{"formula": "CoAu2In2", "sg": "P3m1", "xc": "PET-OMat-S (machine-learned potential)", "bulk modulus [GPa]": 85}
{"formula": "Zn3STe2", "sg": "P63mc", "xc": "PET-OMAD-S (machine-learned potential)", "bulk modulus [GPa]": 55}
{"formula": "MgHg3S3Se", "sg": "#160", "xc": "PBEsol", "bulk modulus [GPa]": 56}
{"formula": "ordered Sc0.625Al0.375N", "sg": "#71", "xc": "PBEsol", "bulk modulus [GPa]": 221}
{"formula": "Sr2OsRuFe2Si4", "sg": "#21", "xc": "PBEsol", "remark": "not the ground state", "bulk modulus [GPa]": 92}
{"formula": "TiCuIn", "sg": "#194", "xc": "HSEsol", "bulk modulus [GPa]": 124}
{"formula": "ZnLaAg2", "sg": "R-3m", "xc": "PBEsol", "bulk modulus [GPa]": 70}
{"formula": "CaPd2SiAs", "sg": "#107", "xc": "HSE06", "bulk modulus [GPa]": 106}
{"formula": "CdSc2InN", "sg": "#123", "xc": "MACE-MPA-0 (machine-learned potential)", "bulk modulus [GPa]": 86}
{"formula": "CaLa2HfO6", "sg": "#146", "xc": "r2SCAN", "bulk modulus [GPa]": 115}
{"formula": "Rb3LuBr4Cl2", "sg": "#2", "xc": "PBEsol", "bulk modulus [GPa]": 13}
{"formula": "TiRuNiAl", "sg": "P4mm", "xc": "r2SCAN", "bulk modulus [GPa]": 200}
{"formula": "TiVNb2N2", "sg": "Imm2", "xc": "PBEsol", "bulk modulus [GPa]": 207}
{"formula": "BaRh2Zn3", "sg": "#191", "xc": "PBEsol", "bulk modulus [GPa]": 96}
{"formula": "NiPt3Au4", "sg": "#166", "xc": "PBEsol", "bulk modulus [GPa]": 218}
{"formula": "Cd2HgZnTe4", "sg": "#6", "xc": "Stillinger-Weber (force field)", "bulk modulus [GPa]": 45}
{"formula": "Pb2GeSi7", "sg": "Imm2", "xc": "PET-OMat-S (machine-learned potential)", "bulk modulus [GPa]": 62}
{"formula": "ZnGa2ZrN4", "sg": "I-4", "xc": "SevenNet-0+D3(BJ) (machine-learned potential)", "bulk modulus [GPa]": 159}
{"formula": "Zr3Mo3C4", "sg": "#5", "xc": "PBEsol", "bulk modulus [GPa]": 244}
{"formula": "TiNbSiC", "sg": "P-3m1", "xc": "PET-OMat-S (machine-learned potential)", "bulk modulus [GPa]": 177}
{"formula": "La5Ta2O12", "sg": "#12", "xc": "PBEsol", "bulk modulus [GPa]": 143}
{"formula": "NaAgFeBr4", "sg": "P2/m", "xc": "PBEsol", "bulk modulus [GPa]": 23}
{"formula": "MoRu7", "sg": "#35", "xc": "PET-OMat-S (machine-learned potential)", "bulk modulus [GPa]": 284}
{"formula": "ScRh2NiB", "sg": "#123", "xc": "PBEsol", "bulk modulus [GPa]": 207}
{"formula": "ordered Sr0.5Ca0.5S3", "sg": "#81", "xc": "PET-OMAD-S (machine-learned potential)", "bulk modulus [GPa]": 48}
{"formula": "Zr2W2C3", "sg": "#166", "xc": "PBEsol", "bulk modulus [GPa]": 279}
{"formula": "Nb2W4Mo3", "sg": "#164", "xc": "PBEsol", "bulk modulus [GPa]": 275}
{"formula": "Sr2GaO4", "sg": "#139", "xc": "PBEsol", "bulk modulus [GPa]": 114}
{"formula": "Sn2Ge3S2Se3", "sg": "#160", "xc": "MACE-MPA-0 (machine-learned potential)", "remark": "doubtful: the cell is unstable against strain in DFT", "bulk modulus [GPa]": 28}
{"formula": "TiIr2In", "sg": "P4/mmm", "xc": "PBEsol", "bulk modulus [GPa]": 229}
{"formula": "HgAlSCl", "sg": "#156", "xc": "LDA", "bulk modulus [GPa]": 26}
{"formula": "Mg3ZnSeTe3", "sg": "#6", "xc": "MACE-MPA-0 (machine-learned potential)", "bulk modulus [GPa]": 40}